Computed values

BaIr2Al5 (space group Immm)
functional: DFT-r2SCAN
total DOS at the Fermi energy calculated with SOC: 0.41 per eV per atom

SrPd2Sb (space group Pna21)
functional: DFT-r2SCAN
total DOS at the Fermi energy calculated with SOC: 0.25 per eV per atom